[PET-OMat-S (machine-learned potential)] Tl2SiCl6 (space group Fm-3m): arithmetic mean of the Voigt and Reuss shear moduli = 5.83 GPa, Young's modulus (Voigt–Reuss–Hill average) = 15.31 GPa, C11 = 19.61 GPa, C12 = 10.74 GPa, C44 = 6.99 GPa, Poisson's ratio (Hill) = 0.314